{"formula": "orthorhombic WMo3Te8 (tungsten molybdenum telluride)", "sg": "Imm2", "case": "-1% equibiaxial strain in (010)", "xc": "LDA", "direction-averaged hole mass mh (harmonic mean) [m_0]": 0.667}
{"formula": "orthorhombic In3PAs2", "sg": "Imm2", "xc": "r2SCAN", "direction-averaged hole mass mh (harmonic mean) [m_0]": 0.070, "G_VRH [GPa]": 30.64, "aggregate Young's modulus Y (VRH) [GPa]": 78.75, "ν_VRH": 0.285, "empirically predicted hardness HV [GPa]": 4.627}
{"formula": "trigonal Ga2CS", "sg": "P3m1", "xc": "rSCAN", "remark": "doubtful: the cell isn't fully relaxed", "direction-averaged hole mass mh (harmonic mean) [m_0]": 0.351}
{"formula": "orthorhombic GaAl4As5 (gallium aluminum arsenide)", "sg": "Imm2", "xc": "PBE+D3(BJ)", "direction-averaged hole mass mh (harmonic mean) [m_0]": 0.211}
{"formula": "tetragonal SnZnO2 (tin zinc oxide)", "sg": "P4mm", "xc": "PBEsol", "direction-averaged hole mass mh (harmonic mean) [m_0]": 1.489}
{"formula": "rhombohedral LiBS2 (lithium metathioborate)", "sg": "R3m", "case": "under 8 GPa", "xc": "mBJ", "direction-averaged hole mass mh (harmonic mean) [m_0]": 0.869}
{"formula": "SnMgO2", "sg": "Aem2", "xc": "GLLB-SC", "remark": "doubtful", "direction-averaged hole mass mh (harmonic mean) [m_0]": 1.461}
{"formula": "tetragonal Sc2AsPO8", "sg": "I-4m2", "case": "uniaxial [100] strain of +3%", "xc": "r2SCAN", "direction-averaged hole mass mh (harmonic mean) [m_0]": 3.141}
{"formula": "delafossite InAgO2", "xc": "r2SCAN", "remark": "doubtful", "direction-averaged hole mass mh (harmonic mean) [m_0]": 0.981}
{"formula": "trigonal GeSc3SbSe7", "sg": "P3m1", "xc": "r2SCAN", "direction-averaged hole mass mh (harmonic mean) [m_0]": 1.083}
{"formula": "monoclinic Cu2GaAlO4 (copper gallium aluminum oxide)", "sg": "P2/m", "xc": "LDA", "remark": "doubtful", "direction-averaged hole mass mh (harmonic mean) [m_0]": 1.016}
{"formula": "orthorhombic Zn7S6Se", "sg": "Imm2", "case": "-0.5% equibiaxial strain in (001)", "xc": "PBEsol", "direction-averaged hole mass mh (harmonic mean) [m_0]": 0.396, "energy difference ΔE with respect to the unstrained lattice [meV per atom]": 0.333, "mean biaxial stress (tension positive) [GPa]": -0.465}